Simulation summary

formula  case  functional  remark  free-surface segregation energy (substitutional, bulk CoSi reference, solute on the CoSi fracture face, negative = binding) [eV]
Sb substituting for Si at the B20 CoSi(001)/N-terminated TiN(111) coincidence interface  interfacial solute density of one atom per 1.15 nm², 6:15 surface cells in coincidence at 0°, TiN side strained by 1.5% and -2.4%  r2SCAN  not checked against measurements; an idealized interface, with no sites tried inside the TiN; r2SCAN probably overstates its magnetism; may not be fully relaxed; the host has moments that may be an artifact; the interface was relaxed in a higher electronic state  -3.09